an O vacancy near the interface of amorphous Al2O3 on ZnO(11-20), 2.1 Å into the amorphous Al2O3 from interface 1, at a site bonded to 3 Al; HSE (remark: one site in one model; one charge is only metastable; a charge may be bound only by the small cell; this method missed its lab check); E(+1/0) − EV, with EV of ZnO: 3.25 eV; EC − Et (+1/0, ZnO): -0.73 eV; Et − Ev (+1/0), a-Al2O3: 3.12 eV; thermodynamic transition level (+1/0), energy below the conduction band minimum of amorphous Al2O3: 2.32 eV